| Compound | Space group | System | Method | Remark | Result |
|---|---|---|---|---|---|
| hexagonal S₂Se₄W₃ | #187 | S-on-W antisite defect, 2h site at (1/3, 2/3, 0.32), under growth conditions most favorable to the defect | r2SCAN+rVV10 with HSE06 band edges | further charges may be stable; The perfect crystal gains by a distortion that a defect or a carrier set off in another calculation, so it is probably unstable at 0 K, and these numbers are for the undistorted form | formation energy with the Fermi level at midgap 3.70 eV |
| tetragonal CaF₈Na₂U | #119 | neutral Na vacancy, Wyckoff 2a, (x, y, z) = (0, 0, 0), Na-rich chemical potentials | r2SCAN+U | - | E_f 4.16 eV |
| orthorhombic O₆ScY₃ | #36 | Sc-on-Y antisite defect, 8b site (0.2, 0.39, 0.05), under growth conditions most favorable to the defect | r2SCAN with HSE06 band edges | further charges may be stable | formation energy with the Fermi level at midgap 0.31 eV |
| monoclinic La₂O₆RhZn | #14 | - | r2SCAN | - | net magnetic moment μ 0.10 μB per atom |
| hexagonal AlBBaF₂O₃ | #190 | Si atom occupying an Al lattice site, under the most favorable growth conditions for the defect | r2SCAN with HSE06 band edges | further charges may be stable | formation energy with the Fermi level at midgap 0.24 eV |
| A15 AlNb₃ | - | Mn in dilute solid solution | r2SCAN | it replaces Al | solution enthalpy at the solid solubility limit -0.37 eV; solute relaxation volume -1.7 Å³ per solute atom; magnetic moment m of the solute 3.1 Bohr magnetons |
| orthorhombic ordered ZrSe₁.₅S₀.₅ | #31 | Se vacancy, 2a position with (x, y, z) = (0, 0.75, 0.37) | r2SCAN+rVV10 with HSE06 band edges | further charges may be stable | number of unpaired spins in charge state +2 0.00; number of unpaired spins in charge state +1 1 |
| orthorhombic CaGa₂S₄ | #66 | neutral Ca vacancy, in the calcium-rich limit | r2SCAN | - | total magnetic moment change ΔM 0.0 Bohr magnetons |